Computed values

* anatase TiO2 (space group I41/amd), Cr on Ti's site, charge 0, spin 1, about C2v symmetry: DD-PBE0 on HSE06 geometries total chromium spin population 1.96 electrons, total oxygen spin population -0.03 electrons, total titanium spin population 0.07 electrons